DFT results

Co-Ni compound CoNi3 (I4/mmm) by DFT-PBEsol => volume 10.4 Å^3/atom
SrPd2GeP (I4mm) by DFT-r2SCAN => volume 18.7 Å^3/atom
Mg3Cd3Se4Te2 (P3m1) by DFT-r2SCAN => volume 29.7 Å^3/atom
Ca3SnF2 (Cmcm), at 1 GPa by SevenNet-l3i5 (machine-learned potential) => volume 22.4 Å^3/atom